compound  space group  system  functional  computed band gap [eV]  lab value
Si4 W3  No. 139  -  MN12-L  0.00  -
Ba2 F2 Ir1 Nb2 Rh1  No. 115  -  vdW-DF3-opt2  0.00  -
epsilon-Ag3Sn  Pmmn  -  HSE12s  0.00  band gap = 0 eV (a metal, no gap)
elpasolite Cs2AgBiCl6  -  -0.75% biaxial strain in the (001) plane  evGW@r²SCAN  3.98  unstrained Cs2AgBiCl6 (elpasolite (double perovskite), Fm-3m): band gap = 2.77 eV (powder, indirect)
SnMoTe4  Cm  -  vdW-DF-cx  0.00  -
Ba1 Ca2 N1 P1  No. 123  at 6 GPa  PBEsol  0.00  -
Al1 Mn2 S8 Ti3  No. 166  -  PBEsol  0.00  -
As1 P1 Sn1 Zn1  No. 24  +2.4% uniaxial strain along [100]  evGW@r²SCAN  1.07  -
Al2 Ba1 Nb1 O6  No. 121  -  LAK  0.00  -
F1 In1 O3 Se1  No. 2  -  HSE06  4.74  -
As1 Ga1 S1 Zn1  No. 160  -1.6% biaxial strain in the (0001) plane  r²SCAN+D3(BJ)-ATM  1.53  -
Bi3SbTe3  P21/m  on the lattice of Bi3SbSe3  TPSS  0.22  -
Fe1 Hf4 Ir3  No. 139  -  r2SCAN  0.00  -
Cd1 Cu2 Si1 Te4  No. 5  -  PBEsol  0.35  -
Mo1 O8 V2  No. 35  +1% biaxial strain in the (010) plane  evGW0@PBEsol  2.51  -
Co1 Fe6 Mn3 Ni6  No. 107  +3% uniaxial strain along [001], other dimensions held  HSE06  0.00  -